First-principles data

Compound & System & Method & Remark & Result \\
\hline
SiH$_{2}$I adsorbed on Si-terminated CoSi$_{2}$(111) precovered with 3.4 (EtCp) per nm² & slab area 1.49 × 10⁻¹⁴ cm² per cell & rev-vdW-DF2 & the layer rearranges into a higher form than its reference, and a lower one may exist; the layer has a lower arrangement that the search missed & net adsorbate charge (Bader partitioning of the electron density) -0.28 e; work function shift upon adsorption 0.25 eV; highest unscaled harmonic adsorbate frequency ω$_{max}$ 2185 cm⁻¹ \\
Sc(CH3NCH2) adsorbed on Sc/Si-terminated ScSi(010) (axes c < a < b) & - & rev-vdW-DF2 & - & net adsorbate charge (Bader partitioning of the electron density) -0.34 e; change in work function due to adsorption of one adsorbate per 1.16 nm² 0.06 eV; highest unscaled harmonic adsorbate frequency ω$_{max}$ 2952 cm⁻¹ \\
Si2H6 adsorbed on Ni/Si-terminated NiSi(111) precovered with 1.9 dmap per nm² & 1.54 nm² cell, dmap: 1-dimethylamino-2-propoxide & rev-vdW-DF2 & an adsorbed state may be short-lived; the layer has a lower arrangement that the search missed & net adsorbate charge (Bader partitioning of the electron density) -0.11 e; work function shift upon adsorption 0.57 eV; highest unscaled harmonic adsorbate frequency ω$_{max}$ 2147 cm⁻¹ \\
B-precovered Mo(321) (16.2 B per nm²) with adsorbed BH$_{2}$ & slab area 1.11 × 10⁻¹⁴ cm² per cell & rev-vdW-DF2 & the search may have missed a lower arrangement of the layer & net adsorbate charge (Bader partitioning of the electron density) -0.52 e; work function shift upon adsorption 0.00 eV; highest unscaled harmonic adsorbate frequency ω$_{max}$ 2498 cm⁻¹ \\
SiH$_{2}$Cl$_{2}$ adsorbed on Ni-terminated δ-Ni$_{2}$Si(100) (axes b < a < c) precovered with 5.7 CO per nm² & slab area 1.05 × 10⁻¹⁴ cm² per cell & rev-vdW-DF2 & the layer rearranges into a higher form than its reference, and a lower one may exist; an adsorbed state may be short-lived & net adsorbate charge (Bader partitioning of the electron density) -0.05 e; work function shift upon adsorption 0.06 eV; highest unscaled harmonic adsorbate frequency ω$_{max}$ 1679 cm⁻¹ \\
Ru(C2H4)Cl3 adsorbed on Al/Ru-terminated RuAl(110) & - & rev-vdW-DF2 & - & net adsorbate charge (Bader partitioning of the electron density) -1.48 e; change in work function due to adsorption of one adsorbate per 1.01 nm² 0.00 eV; highest unscaled harmonic adsorbate frequency ω$_{max}$ 3060 cm⁻¹ \\
SiH$_{3}$SiH$_{2}$ adsorbed on a silicon-terminated Mo$_{3}$Si(110) slab precovered with 14.8 fluorine atoms per nm² & slab area 1.35 × 10⁻¹⁴ cm² per cell & rev-vdW-DF2 & the surface itself rearranges; the layer rearranges into a higher form than its reference, and a lower one may exist; the layer has a lower arrangement that the search missed; may include a further rebuilding of the surface & net adsorbate charge (Bader partitioning of the electron density) 0.13 e; work function shift upon adsorption -0.91 eV; highest unscaled harmonic adsorbate frequency ω$_{max}$ 2213 cm⁻¹ \\
Si$_{2}$Cl$_{6}$ adsorbed on a silicon-terminated NbSi$_{2}$(10$\bar{1}$2) slab precovered with 13.7 fluorine atoms per nm² & slab area 1.53 × 10⁻¹⁴ cm² per cell & rev-vdW-DF2 & the surface itself rearranges; may include a further rebuilding of the surface & net adsorbate charge (Bader partitioning of the electron density) 0.05 e; work function shift upon adsorption -0.21 eV; highest unscaled harmonic adsorbate frequency ω$_{max}$ 594 cm⁻¹ \\
SiH$_{2}$Cl$_{2}$ adsorbate on the Si termination of TiSi$_{2}$(111) (C54 structure) with an existing fluorine adlayer of 15.4 atoms nm⁻² & slab area 1.36 × 10⁻¹⁴ cm² per cell & rev-vdW-DF2 & the surface itself rearranges; the layer rearranges into a lower form than its reference; may include a further rebuilding of the surface & net adsorbate charge (Bader partitioning of the electron density) 0.03 e; work function shift upon adsorption -0.10 eV; highest unscaled harmonic adsorbate frequency ω$_{max}$ 2225 cm⁻¹ \\
RhCp adsorbed on Si-terminated MnP-type RhSi(011) (axes b < a < c) precovered with 15.2 Si per nm² & 1.58 nm² cell & rev-vdW-DF2 & - & net adsorbate charge (Bader partitioning of the electron density) -0.64 e; work function shift upon adsorption -0.30 eV; highest unscaled harmonic adsorbate frequency ω$_{max}$ 3159 cm⁻¹ \\
adsorbed Al(CH$_{3}$)$_{2}$Cl on Me-amd-precovered (2.5 nm⁻²) Al/Sc-terminated Al$_{3}$Sc(111) & 2.03 nm² cell, Me-amd: N,N'-dimethylacetamidinate & rev-vdW-DF2 & - & net adsorbate charge (Bader partitioning of the electron density) -0.47 e; work function shift upon adsorption 0.51 eV; highest unscaled harmonic adsorbate frequency ω$_{max}$ 3011 cm⁻¹ \\
SiHCl2 adsorbed on Si-terminated tetragonal WSi2(112) precovered with 14.5 F per nm² & 1.24 nm² cell & rev-vdW-DF2 & the surface itself rearranges; the layer rearranges into a higher form than its reference, and a lower one may exist; the layer has a lower arrangement that the search missed; may include a further rebuilding of the surface & net adsorbate charge (Bader partitioning of the electron density) 0.11 e; work function shift upon adsorption -0.17 eV; highest unscaled harmonic adsorbate frequency ω$_{max}$ 2227 cm⁻¹ \\